compound  symmetry  case  functional  result
In5GaN2As4  Cm, #8  -1% isotropic strain within the (010) plane  HSE06  calculated E_gap 0.00 eV
In2Al3N3P2  R3m, #160  -  HSE06  density of electronic states g(E) within roughly 0.2 eV on either side of the Fermi level 0.054 states/eV per atom